{"compound": "hafnium zirconium tin sulfide (HfZrSnS6)", "space_group": "Cm, #8", "system": "ε_biax = +2% in the (001) plane", "method": "CAM-B3LYP", "calculated energy gap [eV]": 4.28}
{"compound": "molybdenum platinum selenide (MoPtSe4)", "space_group": "P-6m2, #187", "method": "r²SCAN+rVV10", "volume [Å³/atom]": 21.3}
{"compound": "C", "space_group": "Fd-3m", "system": "+2.4% uniaxial strain along [111]", "method": "r2SCAN meta-GGA", "total energy per atom referenced to zero strain [meV per atom]": 11.56, "uniaxial stress (tension positive) [GPa]": 27.13}
{"compound": "As5 B2 Ga2 In1", "space_group": "R3m, #160", "method": "PET-OMAD-S (machine-learned potential)", "remark": "without LO-TO splitting", "ω_max(Γ) [cm⁻¹]": 625}